First-principles data

With transition-state theory on optB88-vdW//r²SCAN+rVV10, we obtain for H2 adsorbed on hydroxylated monoclinic ZrO2(-111), with 4.5 bridging OH per nm², carrying the product of Ru(acac)2(CO)2 → Ru(acac)(CO)2* + acac* (cell footprint 1.33 nm², gas pressure set to 10 Pa) (remark: not checked against measurements; the precursor's own reaction is doubtful) a log10(equilibrium coverage) of the molecularly adsorbed species at 250 °C, as a fraction of sites and with reactions neglected of -7.2.

With transition-state theory on HSE06-D3(BJ)//r²SCAN+rVV10, we obtain for (cyclopentadienyl)indium adsorbed on a full inhibitor layer of (dimethylamino)trimethylsilane (bound by SiMe3(NMe2) + H* → SiC3H9* + C2H7N; 2.5 per nm²) on amorphous HfO2 with 6.7 OH per nm² (1.19 nm² cell, gas at 10 Pa) (remark: not checked against measurements; one patch of a glass that a learned potential made; with estimated vibrations) a log10(equilibrium coverage) of the molecularly adsorbed species at 250 °C, as a fraction of sites and with reactions neglected of -5.7.